When Cu at the Ir position in IrZr₂ (space group I4/mcm) (on 1 of 8 sublattice sites) is calculated with r²SCAN, the a-axis length is 6.526 Å, the cell parameter along the c axis is 5.673 Å, the doped-site bond distance d_avg, averaged over the 10 nearest neighbours is 2.806 Å and the volumetric strain based on volume per atom is -1.341 %.